First-principles data

At the HSE06 level, Ca on Al's site next to a vacancy of N in wurtzite AlN (P63mc) (charge -1, spin 1/2, about C1 symmetry, nucleus: Ca with 4 N at 2.20 to 2.95 Å, part of the defect, 2.94 Å from the atom with the most spin) shows a ⁴³Ca quadrupolar coupling constant CQ of 1.44 MHz, a nuclear quadrupole coupling asymmetry η of 0.22, an atomic spin population (Voronoi partitioning) of 0.138 electrons, a s contribution to the site's PAW-sphere spin magnetisation of 0.003 electrons, a spin-up minus spin-down p occupation in the atom's PAW sphere of 0.005 electrons and a d-projected spin magnetization within the atom's PAW sphere of 0.067 electrons.

According to HSE06, a Si–Ca defect pair (Si(Zr)–Ca(Zr)) in baddeleyite (zirconia) (charge -1, spin 1/2, about C1 symmetry, nucleus: Ca with 7 O at 2.19 to 2.61 Å, part of the defect, 4.69 Å from the atom with the most spin) (remark: this charge is never the stable one) has a ⁴³Ca quadrupolar coupling constant CQ of -5.15 MHz, a nuclear quadrupole coupling asymmetry η of 0.58, an atomic spin population (Voronoi partitioning) of 0.005 electrons, a spin-up minus spin-down p occupation in the atom's PAW sphere of 0.001 electrons and a d-projected spin magnetization within the atom's PAW sphere of 0.002 electrons.

At the HSE06 level, a Si–Ca defect pair (Si(Al)–Ca(Al)) in sapphire (alumina) (charge +2, spin 1, about C1 symmetry, nucleus: Ca with 6 O at 2.07 to 2.35 Å, part of the defect, 4.13 Å from the atom with the most spin) shows a ⁴³Ca quadrupolar coupling constant CQ of 4.11 MHz, a nuclear quadrupole coupling asymmetry η of 0.73, an atomic spin population (Voronoi partitioning) of 0.028 electrons, a s contribution to the site's PAW-sphere spin magnetisation of 0.007 electrons, a spin-up minus spin-down p occupation in the atom's PAW sphere of 0.010 electrons and a d-projected spin magnetization within the atom's PAW sphere of 0.017 electrons.